Compound  Functional  Remark  Result
zinc-blende ZnTe(110) on cubic YN(100)  r²SCAN+rVV10 with HSE06 band edges  -  ΔE_v (ZnTe relative to YN) 0.0733 eV; ΔE_c (ZnTe relative to YN) 1.04 eV
tetragonal Zn3P2(101) covered by hexagonal Zr5Si3(0001)  r²SCAN+rVV10  this method failed a lab check: work of separation  work of separation 2.49 J/m²
tetragonal BaZrN2(001) on orthorhombic Na2PtO2(001), fit 2  r²SCAN+rVV10 with HSE06 band edges  -  ΔE_v (BaZrN2 relative to Na2PtO2) 1.01 eV; ΔE_c (BaZrN2 relative to Na2PtO2) -0.199 eV
cubic Si(100) on tetragonal Sr4P2O(001)  r²SCAN+rVV10 with HSE06 band edges  -  ΔE_v (Si relative to Sr4P2O) 0.491 eV; ΔE_c (Si relative to Sr4P2O) -0.298 eV